DFT results

Formula	Symmetry	Functional	ΔE<sub>f</sub> [eV/atom]	measured
ordered CoSe<sub>1.5</sub>S<sub>0.5</sub>	#148	r2SCAN meta-GGA	-0.33	-
Ce3PuO8	Cmmm	r2SCAN meta-GGA	-3.68	-
manganese bromide (MnBr<sub>2</sub>)	#12	r2SCAN+rVV10	-1.20	MnBr2 (P-3m1): formation enthalpy = -92 kcal/mol (298 K, from Mn(s) and liquid Br2, evaluated from literature data)
Li<sub>5</sub>Fe<sub>3</sub>N<sub>4</sub>	#121	r2SCAN meta-GGA	-0.40	-